DFT results

crystal, space group, functional, remark, highest phonon wavenumber at q = 0 (without LO–TO splitting) [cm-1]
WZn2O4, #15, r²SCAN+U, without LO-TO splitting, 877